reaction Cu(hfac)(vtms)* → Cu(hfac)* + vtms* on Al-terminated θ-CuAl2(001) precovered with 5.5 C2H5 per nm², 1.83 nm² cell, hfac: hexafluoroacetylacetonate, vtms: vinyltrimethylsilane, SiC5H12
functional: harmonic transition-state theory on optB88-vdW//rev-vdW-DF2
remark: the same calculation in rev-vdW-DF2 missed its lab check on clean surfaces' barriers; the surface itself rearranges; it may split as it lands; no saddle was found on the path; may be too fast, as any rise to the separated fragments isn't counted
base-10 logarithm of the forward reaction rate constant in s⁻¹ at 200 °C: 1.6
base-10 logarithm of the forward reaction rate constant in s⁻¹ at 300 °C: 4.0
base-10 logarithm of the forward reaction rate constant in s⁻¹ at 400 °C: 5.6

reaction TiCpCl3* + SiCl3* → TiCpCl2* + SiCl4* on Si-terminated C49-TiSi2(021) (axes a < c < b)
functional: harmonic transition-state theory on RPBE//rev-vdW-DF2
remark: an adsorbed state has a lower form, perhaps behind a barrier; a lower path, on which other bonds change too, may exist
log10 of the forward rate constant in site⁻¹ s⁻¹ at 200 °C and unit coverages: -6.2
log10 of the forward rate constant in site⁻¹ s⁻¹ at 300 °C and unit coverages: -3.0
log10 of the forward rate constant in site⁻¹ s⁻¹ at 400 °C and unit coverages: -0.8

clean Ru(0001), C atom (bonded to H, 2 C and Hf; one of 6 alike) of intact adsorbed HfCp2Me2, adsorbate coverage of 0.99 per nm²
functional: PBEsol ΔSCF on r2SCAN+rVV10 geometries
remark: not checked against measurements; partly dissociated, with a bond stretched by over 18%
core-level C 1s binding-energy shift (relative to C bonded to H, 2 C and Hf in gaseous HfCp2Me2, after adding the adsorbate-free surface's work function): -0.51 eV

ZnF2(110) with one added ZnF2 unit, ligand transfer F* + SiHCl(CH3)2 → Cl* + SiHF(CH3)2, which hands Cl to the added Zn atom (originally bonded to 5 F), 1.65 nm² cell
functional: HSE06-D3(BJ)//r2SCAN+rVV10
remark: r2SCAN+rVV10 missed its lab check on barriers
E(TS) − E(adsorbed state): 0.53 eV
saddle-point energy relative to the separated reactants: -0.52 eV
energy barrier of the back reaction from the adsorbed products: 1.02 eV

reaction Ir(MeCp)(cod)* + O* → Ir(MeCp)* + cyclo[CH(O)CH2CH2CHCHCH2CH2CH]* on Ir(211), cod: 1,5-cyclooctadiene
functional: harmonic transition-state theory on optB88-vdW//rev-vdW-DF2
remark: the same calculation in rev-vdW-DF2 missed its lab check on barriers; an adsorbate's ring lies on the surface, and has nearly left its metal; a much lower path may exist
log10 of the forward rate constant in site⁻¹ s⁻¹ at 200 °C and unit coverages: -16.4
log10 of the forward rate constant in site⁻¹ s⁻¹ at 300 °C and unit coverages: -11.0
log10 of the forward rate constant in site⁻¹ s⁻¹ at 400 °C and unit coverages: -7.2

InAl3P4 [P-43m], interstitial N, an ordered alloy
functional: DD-RSH-CAM
remark: a lower state may be missing; this method missed its lab check on levels
zero-phonon energy for hole capture at a centre of charge -1: 1.45 eV
relaxation energy E_rel (hole capture, initial charge -1): 0.59 eV
avg. phonon energy (h⁺ capture at q = -1): 49 meV
lower-bound estimate of the Huang–Rhys parameter S for hole trapping in charge state -1: 11.9
classical barrier for nonradiative hole capture in charge state -1: 0.32 eV
emission maximum assuming radiative hole capture by a center of charge -1: 0.86 eV

Ta [Im-3m], Mg on Ta's site at the 1/2⟨111⟩ 71° mixed dislocation, Burgers vector 1/2⟨111⟩, line along ⟨111⟩, glide plane (110), one defect per 8.5 Å of line
functional: PBEsol
remark: the same calculation in r2SCAN missed its lab check
segregation energy to the dislocation, sign chosen so that positive means attraction: 0.26 eV

initially bare β-Si3N4(10-10), after adsorbing 4.5 HBr per nm², 1.32 nm² cell
functional: HSE06//r2SCAN+rVV10
remark: a rebuilt layer, which a real surface needn't reach
change in vacuum level on surface modification, aligned to the potential in the slab interior: -0.50 eV